Simulation summary

MACE-MPA-0+D3(BJ) (machine-learned potential) gives Hf2GeSiO8 in R3m a formation energy of -2.85 eV/atom.

GGA-PBEsol predicts that Cd3SeTe2 in Immm has a formation energy of -0.32 eV/atom.

GGA-PBEsol predicts that FNaNb4O5 in P4/mmm has a formation energy of -2.38 eV/atom.

GGA-PBEsol predicts that CuFMgN in P3m1 has a formation energy of -0.69 eV/atom.